Calculated properties

Crystal & Symmetry & Case & Theory & Remark & Result \\
\hline
O substituted for the threefold-coordinated N of a dangling bond backed by three Ga, near the HfO$_{2}$/GaN(0001) interface & - & 1.2 Å from the HfO$_{2}$/N-face GaN(000$\bar{1}$) interface (interface 2), on the GaN side & hybrid DFT (HSE06) & one site in one model & spin-only total magnetic moment of the supercell, charge state 0 0.00 μB; d$_{min}$ of the O atom (bond to Ga, q = 0) 1.928 angstrom; IAO-based partial atomic charge on O at total charge 0 -0.75 e \\
In-Ga-O in the amorphous phase (In:Ga at. ratio 3:1) & - & In atom (bonded to 5 O; to 6 O without the defect; 2.52 Å from the defect) at an O vacancy with one H 2.6 Å away (charge -1; as H on metal; the missing O was bonded to 3 In; the metals nearest to the vacant site are In at 1.6 Å, In at 2.2 Å, In at 2.5 Å, In at 2.8 Å and Ga at 3.0 Å) & HSE06 on r2SCAN geometries & such values missed their lab check, which had only other elements; a learned potential made the glass; it may ionize in a larger cell; metals trap two of the electrons, and in HSE06 such forms are almost never as stable as charge +1 & ¹¹⁵In quadrupolar coupling constant C_Q 252 MHz \\
ZnTe (F-43m) with Cu on 3.12% of the Zn sites (5.6×10²⁰ cm⁻³) & - & periodic array of neutral dopants, at the undoped r2SCAN+rVV10 lattice, no spin-orbit coupling & TASK on r2SCAN geometries & not checked against measurements & number of valence-band holes per acceptor 1 \\
bare monoclinic ZrO2(001) & - & ordered monolayer of the alcohol C8H18O (R-OH → RO* + H*, R = octyl, H* on a surface anion) & BEEF-vdW on rev-vdW-DF2 geometries & this kind of calculation missed its lab check & grafting density that minimizes the energy per molecule (candidates 2.48 and 3.73) 2.48 molecules/nm² \\
HfO2 & P42/nmc & cleavage on the (100) plane, tetragonal structure, cut between atomic planes 1.79 Å apart, with Hf and O outermost on both sides & HSE06 on r2SCAN geometries & not checked against measurements; may depend on the slab's thickness & ideal work of separation to form two surfaces relaxed with (1×1) periodicity 2.69 J/m2 \\
orthorhombic NiSi & Pnma & interstitial vanadium diffusion, lattice constants ordered as b < a < c & optB86b-vdW on r2SCAN geometries & not checked against measurements & migration energy along [010] 2.50 eV; upper bound on E$_{m}$ for in-plane migration in (001) 2.58 eV; E$_{m}$ (3D), upper bound 2.64 eV; highest saddle-point energy along the V diffusion path relative to bulk V 4.24 eV; energy of the true interstitial relative to the lowest-energy configuration, in which it occupies a host site 1.73 eV; E$_{m}$ for the direct interstitial mechanism, solute never residing on a host site 0.85 eV \\
amorphous phase of SnO$_{2}$ & - & one H2O molecule & transition-state theory on rev-vdW-DF2 on r2SCAN+rVV10 geometries & not checked against measurements; a learned potential made the glass; may hold only below about 10^3 Pa; for the intact gas, which may also react with the glass; may be too low, as a cell with no path isn't counted; uncertain by an order of magnitude or more; a real film may be far more permeable; in some cells the barrier is only a lower bound for its path & log10 of the molar gas permeability in mol·m⁻¹·s⁻¹·Pa⁻¹ at 25 °C for dilute gas, median from one cell -59.9 \\
extra Rh atom in densified amorphous SiO$_{2}$ & - & in charge state +2, E$_{F}$ = (E$_{VBM}$ + E$_{CBM}$)/2, averaged over the most favourable site per cell & DD-PBE0 on r2SCAN geometries & not checked against measurements; the glass is a bond-switching model & solution energy relative to a free rhodium atom -0.25 eV \\
β-Si$_{3}$N$_{4}$(10$\bar{1}$0) with 4.5 NH$_{2}$ and 4.5 NH per nm², after adsorbing 1.5 HF per nm² & - & reaction HF(g) → HF(surface, split or whole), 1.32 nm² surface cell & HSE06//r2SCAN+rVV10 & not checked against measurements & mean energy of reaction for building up this coverage from zero -1.41 eV; incremental reaction energy, averaged from 0.8 per nm² up to this coverage -1.41 eV \\
tetragonal WSi$_{2}$ & I4/mmm & unsupported (110) film with a thickness of 1.14 nm, made, 5 layers of atoms, upper face decorated with ordered hydrogen adatoms (5.6 nm⁻²), J ∥ [1$\bar{1}$0], T = 300 K & PBEsol on rescaled r2SCAN geometries & not checked against measurements & Sharvin conductance per unit width with E$_{F}$ shifted by -0.2 eV 7.43 G₀/nm; Sharvin conductance per unit width with E$_{F}$ shifted by -0.1 eV 6.62 G₀/nm; Sharvin conductance per unit width with E$_{F}$ shifted by +0.1 eV 6.94 G₀/nm; Sharvin conductance per unit width with E$_{F}$ shifted by +0.2 eV 6.75 G₀/nm \\
HfZrO$_{4}$ & Pc & (N$_\text{O}$–Sc$_\text{Hf}$) defect complex, polar orthorhombic phase, Hf and Zr in alternate (001) planes, charge +3, spin 1/2, on the O site with 2 Hf and 1 Zr at a mean 2.11 Å, about C1 symmetry, nucleus: O with 2 Hf at 2.10 to 2.35 Å and 2 Zr at 2.22 to 2.23 Å, 3.61 Å from the atom with the most spin & r2SCAN on HSE06 geometries & in a test radical the isotropic part was over 25% off the all-electron value & ¹⁷O isotropic hyperfine coupling constant -3.91 MHz; ¹⁷O anisotropic HFCC A$_{aniso}$ (A∥ = A$_{iso}$ + 2A_aniso) -1.81 MHz \\
amorphous In-Ga-Zn-O (In:Ga:Zn = 4:1:1) & - & O atom (bonded to 2 In and 2 Zn; 3.08 Å from the defect) at interstitial H (charge -1; as a hydroxyl; nearest metals Zn at 2.3 Å, In at 2.6 Å, In at 2.6 Å, Zn at 2.9 Å and In at 3.0 Å) & HSE06 on r2SCAN geometries & such values missed their lab check; a learned potential made the glass; it may ionize in a larger cell; metals trap two of the electrons, and in HSE06 such forms are almost never as stable as charge +1 & oxygen-17 quadrupolar coupling C_Q -3.10 MHz \\
third transition state in the aqueous cleavage of the Si-C bond of SiF3-CH3 (a cluster model of a low-k organosilicate) by water & - & 6 further explicit waters, in pure water, associative path; at this point: Si-C breaks and H transfer & B3LYP-D4/C-PCM & - & Si–C distance to the leaving group 2.054 angstrom; modulus of the imaginary frequency ω$_{i}$ 1132 cm-1 \\
a CuInP2S6-type monolayer of CuInP2Se6 & - & at -4% biaxial strain, relaxed from a polar start, dipole pointing down & HSE06 on r2SCAN+rVV10 geometries & not checked against measurements; it has no polar well & electrostatic potential offset of the upper vacuum from the lower vacuum -0.008 V \\
cubic C & Fd$\bar{3}$m & (Ge$_\text{C}$–Mg$_\text{C}$) defect complex, charge +1, spin 1/2, about Cs symmetry, nucleus: Mg with 9 C at 1.83 to 2.12 Å and 1 Ge at 2.25 Å, part of the defect, 1.86 Å from the atom with the most spin & DD-PBE0 on HSE06 geometries & - & magnesium-25 quadrupole coupling constant eQV_zz/h -11.8 MHz; Voronoi atomic spin population ρ 0.031 electrons \\
N_O defect in a-In-Ga-Zn-O with a cation ratio of In:Ga:Zn = 5:1:6 & - & threefold O site in the pristine host, with Ga at 1.82 Å, Zn at 1.85 Å and In at 2.06 Å & DFT (r2SCAN) & a learned potential made the glass; not checked against measurements, and a related check on crystals missed; a single hole may be bound too weakly; one site in one model & effective electron–electron correlation energy U 0.10 eV \\
hexagonal La$_{2}$O$_{3}$(0001) hydroxylated to 10.0 OH groups/nm² & - & C atom (in C7H11HfN; bonded to 3 H and N; one of 2 alike) of the adsorbed product of the step O-H* + O-Hf(C5H5)(NMe2)2* → (O)2Hf(C5H5)(NMe2)* + HNMe2 (earlier: HfCp(NMe2)3 binds at O-H and loses NMe2 as HNMe2), areal coverage of 0.83 per square nanometer & r2SCAN+rVV10 & one of several forms of this termination; the surface is metastable, as it has a lower form; the product may have lower forms & C–H bond length 1.10 angstrom; C–N bond length 1.46 angstrom; height above the topmost non-hydrogen atom of the adsorbate-free surface 2.5 angstrom \\
freestanding 1T-ZrSe$_{2}$ monolayer with one Pd adatom & - & - & r2SCAN+rVV10 & the carrier is lower when delocalised; one charge is never the lowest in HSE06 (negative U); such values missed their lab check & ε(+2/+1) − E$_{v}$ -0.57 eV; E$_{c}$ − ε(+2/+1) 1.42 eV; ε(+2/+1) vs. vacuum -6.56 eV \\
hexagonal WC & P$\bar{6}$m2 & vacancy-mediated migration of platinum, C-substitutional, in a pair with V_C, rich limits at Δμ$_{i}$ = 0 or zero vacancy formation energy, whichever is reached first, without other compounds & optB86b-vdW on r2SCAN geometries & the same calculation in r2SCAN missed its lab check; an upper bound; diffusion in real samples may be far faster & activation energy of diffusion with equilibrium vacancies, W-rich 4.97 eV; activation energy of diffusion with equilibrium vacancies, C-rich 5.46 eV \\
α-Al$_{2}$O$_{3}$ & - & Ni$_\text{Al}$ center, charge 0, spin 1/2, about C1 symmetry, nucleus: O with 1 Ni at 1.87 Å and 3 Al at 1.87 to 2.00 Å, 1.87 Å from the atom with the most spin & r2SCAN on HSE06 geometries & - & oxygen-17 quadrupole coupling constant (QCC) -5.65 MHz; Voronoi atomic spin population ρ -0.042 electrons \\
half-cell reaction [Cr(NH$_{3}$)(H$_{2}$O)$_{5}$]³⁺(aq) + e⁻ ⇌ [Cr(NH$_{3}$)(H$_{2}$O)$_{5}$]²⁺(aq) & - & - & PBE0-D3(BJ)/SMD//B3LYP-D4 with 12 explicit outer waters & the method's mean absolute error on like measurements is 0.19 V & standard reduction potential vs. SHE -0.46 V \\
cubic ZnTe & F$\bar{4}$3m & under [100] uniaxial tensile stress & DFT (r2SCAN) & on a k-mesh that may miss the band edges & calculated E$_{gap}$ (tensile strain = 27.5%) 0.00 eV \\
rearranged form of fluorinated β-Ga2O3(010), with terminal F and bridging F & - & recoil ejection of O from the surface, kick along the outward normal to the O atom, which has 4 O-Ga bonds to the surface and lies 3.01 Å below the highest atom, 1.37 nm² cell at 0 K, one trajectory after a recoil of 11.9 eV & r2SCAN molecular dynamics & - & O kinetic energy perpendicular to the surface at 62.15 fs 1.07 eV; O kinetic energy perpendicular to the surface at 74.59 fs 1.00 eV; O kinetic energy perpendicular to the surface at 89.99 fs 0.94 eV \\
InP & F$\bar{4}$3m & ordered alloy with silicon at a site fraction x = 1/8 on the phosphorus sublattice, cell formula In$_{8}$P$_{7}$Si, SG F$\bar{4}$3m, charge 0, tensile axis [111], other σ$_{ij}$ = 0 & RPBE & not checked against measurements; earlier instabilities weren't tested & theoretical tensile strength, taken at the first true-stress peak 8.98 GPa; ε$_{eng}$ at peak tensile stress 15 %; solute-induced relative change in the host's ideal strength in tension -3.4 % \\